Computed values

Calculations on C13H12N2O3 (P-1) with r²SCAN + SOC yield a valence spin splitting of 0.00 meV, a valence spin splitting coefficient α of 0.00 eV Å, a conduction spin splitting of 0.00 meV and a conduction spin splitting coefficient α of 0.00 eV Å.
Calculations on C11H8O3 (C2/c) with r²SCAN + SOC yield a valence spin splitting of 0.00 meV, a valence spin splitting coefficient α of 0.00 eV Å, a conduction spin splitting of 0.00 meV and a conduction spin splitting coefficient α of 0.00 eV Å.
Calculations on MgAl2(PO4)2(OH)2·8H2O (P-1) with r²SCAN + SOC yield a valence spin splitting of 0.00 meV, a valence spin splitting coefficient α of 0.00 eV Å, a conduction spin splitting of 0.00 meV and a conduction spin splitting coefficient α of 0.00 eV Å.
Calculations on O3PtRa (P6_3mc) with r²SCAN + SOC yield a valence spin splitting of 24 meV and a conduction spin splitting of 1 meV.
With r²SCAN + SOC, we obtain for In2Se4Sn (P-42m) a valence spin splitting of 98 meV, a conduction spin splitting of 0.00 meV and a conduction spin splitting coefficient α of 0.18 eV Å.
With r²SCAN + SOC, we obtain for Ba2InGaO5 (Imma) a valence spin splitting of 0.00 meV, a valence spin splitting coefficient α of 0.00 eV Å, a conduction spin splitting of 0.00 meV and a conduction spin splitting coefficient α of 0.00 eV Å.
With r²SCAN + SOC, we obtain for ClI2N3Sr6 (P-3m1) a valence spin splitting of 0.00 meV, a valence spin splitting coefficient α of 0.00 eV Å, a conduction spin splitting of 0.00 meV and a conduction spin splitting coefficient α of 0.00 eV Å.
With r²SCAN + SOC, we obtain for O3TlY (R-3) a valence spin splitting of 0.00 meV, a valence spin splitting coefficient α of 0.00 eV Å, a conduction spin splitting of 0.00 meV and a conduction spin splitting coefficient α of 0.00 eV Å.
With r²SCAN + SOC, we obtain for CuC3N3H4Cl (P-1) a valence spin splitting of 0.00 meV, a valence spin splitting coefficient α of 0.00 eV Å, a conduction spin splitting of 0.00 meV and a conduction spin splitting coefficient α of 0.00 eV Å.
With r²SCAN + SOC, we obtain for AuFr5O2Po (P4/mmm) a valence spin splitting of 0.00 meV, a valence spin splitting coefficient α of 0.00 eV Å, a conduction spin splitting of 0.00 meV and a conduction spin splitting coefficient α of 0.00 eV Å.
With r²SCAN + SOC, we obtain for Ca4Al6CrO16 (I-4) a valence spin splitting of 0.00 meV and a conduction spin splitting of 0.00 meV.
Calculations on C13H9BrF5N (Pc) with r²SCAN + SOC yield a valence spin splitting of 1 meV, a valence spin splitting coefficient α of 0.05 eV Å and a conduction spin splitting of 0.00 meV.
Calculations on Br4I2U (P-1) with r²SCAN + SOC yield a valence spin splitting of 0.00 meV, a valence spin splitting coefficient α of 0.00 eV Å, a conduction spin splitting of 0.00 meV and a conduction spin splitting coefficient α of 0.00 eV Å.
With r²SCAN + SOC, we obtain for ScSe2 (C2/m) a valence spin splitting of 0.00 meV, a valence spin splitting coefficient α of 0.00 eV Å, a conduction spin splitting of 0.00 meV and a conduction spin splitting coefficient α of 0.00 eV Å.
Calculations on FrTlS4 (P1) with r²SCAN + SOC yield a valence spin splitting of 43 meV and a conduction spin splitting of 230 meV.
Calculations on MgSeO4 (Cmcm) with r²SCAN + SOC yield a valence spin splitting of 0.00 meV, a valence spin splitting coefficient α of 0.00 eV Å, a conduction spin splitting of 0.00 meV and a conduction spin splitting coefficient α of 0.00 eV Å.
With r²SCAN + SOC, we obtain for C12H23NO4 (Cc) a valence spin splitting of 0.00 meV and a conduction spin splitting of 0.00 meV.
Calculations on K3La3O8Zr (R-3m) with r²SCAN + SOC yield a valence spin splitting of 0.00 meV, a valence spin splitting coefficient α of 0.00 eV Å, a conduction spin splitting of 0.00 meV and a conduction spin splitting coefficient α of 0.00 eV Å.
With r²SCAN + SOC, we obtain for Li2HfTiRh2Sn2 (P-4m2) a valence spin splitting of 38 meV and a conduction spin splitting of 0.00 meV.
With r²SCAN + SOC, we obtain for La2O2Te (lanthanum oxytelluride) (I4/mmm) a valence spin splitting of 0.00 meV, a valence spin splitting coefficient α of 0.00 eV Å, a conduction spin splitting of 0.00 meV and a conduction spin splitting coefficient α of 0.00 eV Å.
Calculations on Na3PbIn3Br8 (R-3m) with r²SCAN + SOC yield a valence spin splitting of 0.00 meV, a valence spin splitting coefficient α of 0.00 eV Å, a conduction spin splitting of 0.00 meV and a conduction spin splitting coefficient α of 0.00 eV Å.
With r²SCAN + SOC, we obtain for Li4As2O7 (lithium pyroarsenate) (P-1) a valence spin splitting of 0.00 meV, a valence spin splitting coefficient α of 0.00 eV Å, a conduction spin splitting of 0.00 meV and a conduction spin splitting coefficient α of 0.00 eV Å.
With r²SCAN + SOC, we obtain for CsTlSn2F6 (Amm2) a valence spin splitting of 5 meV, a valence spin splitting coefficient α of 0.15 eV Å, a conduction spin splitting of 65 meV and a conduction spin splitting coefficient α of 0.66 eV Å.
With r²SCAN + SOC, we obtain for Li2Pb3HfS6 (C2/m) a valence spin splitting of 0.00 meV, a valence spin splitting coefficient α of 0.00 eV Å, a conduction spin splitting of 0.00 meV and a conduction spin splitting coefficient α of 0.00 eV Å.
With r²SCAN + SOC, we obtain for F8Hg2PbSr (I-4m2) a valence spin splitting of 2 meV and a conduction spin splitting of 0.00 meV.
Calculations on AcBe2CsF8 (R-3) with r²SCAN + SOC yield a valence spin splitting of 0.00 meV, a valence spin splitting coefficient α of 0.00 eV Å, a conduction spin splitting of 0.00 meV and a conduction spin splitting coefficient α of 0.00 eV Å.
Calculations on Cs3KAu4 (Pmmm) with r²SCAN + SOC yield a valence spin splitting of 0.00 meV, a valence spin splitting coefficient α of 0.00 eV Å, a conduction spin splitting of 0.00 meV and a conduction spin splitting coefficient α of 0.00 eV Å.
With r²SCAN + SOC, we obtain for CaPbCr2O8 (P-3m1) a valence spin splitting of 0.00 meV, a valence spin splitting coefficient α of 0.00 eV Å, a conduction spin splitting of 0.00 meV and a conduction spin splitting coefficient α of 0.00 eV Å.
Calculations on InNa3Sb2 (P2_1/c) with r²SCAN + SOC yield a valence spin splitting of 0.00 meV, a valence spin splitting coefficient α of 0.00 eV Å, a conduction spin splitting of 0.00 meV and a conduction spin splitting coefficient α of 0.00 eV Å.
Calculations on Ba2BiLuO6 (Fm-3m) with r²SCAN + SOC yield a valence spin splitting of 0.00 meV, a valence spin splitting coefficient α of 0.00 eV Å, a conduction spin splitting of 0.00 meV and a conduction spin splitting coefficient α of 0.00 eV Å.
With r²SCAN + SOC, we obtain for Cl2O11Te6 (Cmcm) a valence spin splitting of 0.00 meV, a valence spin splitting coefficient α of 0.00 eV Å, a conduction spin splitting of 0.00 meV and a conduction spin splitting coefficient α of 0.00 eV Å.
With r²SCAN + SOC, we obtain for Hf2WO4(PO4)2 (Pbcn) a valence spin splitting of 0.00 meV, a valence spin splitting coefficient α of 0.00 eV Å, a conduction spin splitting of 0.00 meV and a conduction spin splitting coefficient α of 0.00 eV Å.